- NaPb2Mn2V3O12 [C2/c]: r2SCAN+U largest atomic moment 4.12 μB, magnetisation 0.00 T, lead of parallel spins over the best other order -6 meV per magnetic atom
- Bi2Ge4Se7 [Cm]: r2SCAN+D4 volume 25.5 Å³/atom
- stannite-type Cu₂GeTe₄Zn: r2SCAN+rVV10 transmittance of daylight through a film 10 nm thick 51 %, plasmonic quality −ε1/ε2 at 633 nm 0.00, reflectance at 633 nm 29 %, contrast of the reflectance between polarisations at 633 nm 0 points
- CaMgTe₂ [P3̄m1]: G0W0 with spin-orbit coupling computed band gap 2.67 eV
- Y6Al2BC [Fm-3m], (100) surface: r²SCAN surface energy 1.05 J/m2
- Ru4Te7Se [R3], wavelength: 670, thickness: 2500, diameter: 30, bias: 5, gap: HSE06, bands: semilocal, shift: 0.13: a photodiode's simulation (drift-diffusion from r2SCAN and HSE06, with an input set by hand) (remark: with an input set by hand) photodiode bandwidth 7.30 GHz, quantum efficiency at 670 nm 98 %, bandwidth-efficiency product 7.16 GHz, saturation current density 1651.0 A/cm²
- ordered Mg₀.₄Cd₀.₂Zn₀.₄Se [Imm2]: r2SCAN+rVV10 energy of formation -1.04 eV/atom
- KCdP3 [P212121]: r²SCAN shear modulus 23 GPa, Young's modulus 57 GPa